hexagonal InGaO3 (P63/mmc) was studied in DFT (r2SCAN), where its hole Fröhlich mass equals 2.5 m_e and its electron effective mass in the Fröhlich model equals 0.23 m_e.

ScGaO3 (C2/c) was studied in DFT (r2SCAN), where its hole Fröhlich mass equals 2.7 m_e and its electron effective mass in the Fröhlich model equals 0.53 m_e.